With MACE-MPA-0+D3(BJ) (machine-learned potential), we obtain for AlGa₂In₃Sb₆ (space group No. 8) a bulk modulus of 49 GPa. Calculations on NbW2Mo (space group Pmmm) (-1.5% biaxial strain in the (001) plane) with LAK yield an electronic density of states near the Fermi level (within about 0.2 eV) of 0.387 states/eV per atom and a mean magnitude of the group velocity on the Fermi surface of 7.799 10⁵ m/s.